First-principles data

r²SCAN+rVV10 shifted to the HSE06 gap run on Pb2PdBr6 [P21/c] finished: zero-frequency electronic refractive index = 2.39, clamped-ion dielectric permittivity ε(∞) = 5.70, refractive index n (λ = 589 nm) = 2.65, Δn(λ → ∞) = 0.068, birefringence value (Δn) at λ = 589 nm = 0.212, direct optical absorption onset E_onset at 1 μm⁻¹ = 2.52 eV
r²SCAN+U shifted to the HSE06 gap run on ZnMnSiO5 [P-1] finished: zero-frequency electronic refractive index = 2.13, clamped-ion dielectric permittivity ε(∞) = 4.53, refractive index n (λ = 589 nm) = 2.23, Δn(λ → ∞) = 0.098, birefringence value (Δn) at λ = 589 nm = 0.135, Abbe number = 14